Simulation summary

| Formula | Symmetry | Case | Method | E_form [eV] |
|---|---|---|---|---|
| SnInAg₆ | No. 123 | neutral In-on-Sn antisite, 32-atom cell, from the pure elements | PBEsol | -0.2 |
| GaInNSb | No. 160 | neutral Ga self-interstitial, 28-atom cell, from the pure elements | MACE-MPA-0 (machine-learned potential) | 1.4 |